Within r2SCAN+rVV10, tetragonal LaY₅Al₄ (P4/mmm) is found to have a mean atomic volume of 25.6 A^3/atom. Within PBEsol, orthorhombic Ag₂S₃ (Fdd2) is found to have a mean atomic volume of 22.2 A^3/atom. Within PBEsol, Cs3La3Te5S (Cm) is found to have a mean atomic volume of 40.1 A^3/atom. Within PBEsol, tetragonal ordered Sr₀.₅Ca₀.₅Te₂ (P4/nbm) is found to have a mean atomic volume of 31.6 A^3/atom. SrInClBr2 (P21/m) was studied in PBEsol, where its mean atomic volume equals 32.4 A^3/atom. tetragonal Mn₂AlSi (P4/mmm) was studied in PBEsol, where its mean atomic volume equals 11.5 A^3/atom. Nb2VS6 (Cm) was studied in vdW-DF2, where its mean atomic volume equals 21.1 A^3/atom. Within PET-OMat-S (machine-learned potential), monoclinic Ti₂Rh₂ZnCu (C2/m) is found to have a mean atomic volume of 14.7 A^3/atom. Within PET-OMat-S (machine-learned potential), monoclinic MgMnIn₄Se₃S₅ (Cm) is found to have a mean atomic volume of 24.2 A^3/atom. TlIn3Ga4C6 (Pm) was studied in PET-MAD-S 1.6 (machine-learned potential), where its mean atomic volume equals 15.4 A^3/atom. Within PBEsol, Yb2Pd5Pt (I4/mmm) is found to have a mean atomic volume of 16.5 A^3/atom. tetragonal V₄CrCo (P4/mmm) was studied in PET-OMat-S (machine-learned potential), where its mean atomic volume equals 12.5 A^3/atom.